formula & system & theory & remark & result \\
\hline
bare 4H-SiC(11-20) & surface C atom (bonded to 3 Si, and to C of the adsorbate; level with the adsorbate-free surface's top heavy atom) beside reacted InMe3 (split into CH3In (on C and Si), CH3 (on Si) and CH3 (on C)), coverage 0.93 per nm² & r²SCAN on r²SCAN+rVV10 geometries & other products may be lower & Bader charge of C (ground state) -1.99 e; Bader charge of C (with the core hole, counting its charge) -1.97 e \\
hydroxylated α-cristobalite SiO2(101) (single silanols, 4.9 OH/nm²) & C atom (in C2H6O2Sb; bonded to 3 H and C) of the adsorbed product of the step O-Sb(OEt)2* + H2O → O-Sb(OH)(OEt)* + EtOH (earlier: Sb(OEt)3 binds at O-H and loses OEt as EtOH), surface coverage 0.61 nm⁻² & r²SCAN on r²SCAN+rVV10 geometries & the product may have lower forms; less sure, as electrons probably drifted into a level that the hole pulls down & Bader charge of C (with the core hole, counting its charge) -1.11 e; adsorbate's gain of Bader electrons with the core hole (which overstates the charge transfer) 0.07 \\
amorphous HfO2 surface at a coverage of 6.7 F atoms per nm² & C atom (bonded to 3 H and C) of intact adsorbed EtOH, surface coverage 0.84 nm⁻² & r²SCAN on r²SCAN+rVV10 geometries & one small patch, and a learned potential made the glass; the surface is metastable, as it has a lower form; a bond of the surface opens & Bader charge of C (ground state) 0.00 e; Bader charge of C (with the core hole, counting its charge) -1.09 e; adsorbate's gain of Bader electrons with the core hole (which overstates the charge transfer) 0.08 \\
bare β-Si3N4 (0001) surface & C atom (bonded to 3 H and C; 1.9 Å above the adsorbate-free surface's top heavy atom) of intact adsorbed Si(OEt)4, surface coverage 0.67 nm⁻² & r²SCAN on r²SCAN+rVV10 geometries & the surface is metastable, as it has a lower form; partly dissociated, with a bond stretched by over 18% & Bader charge of C (ground state) -0.06 e; Bader charge of C (with the core hole, counting its charge) -1.15 e; adsorbate's gain of Bader electrons with the core hole (which overstates the charge transfer) 0.18 \\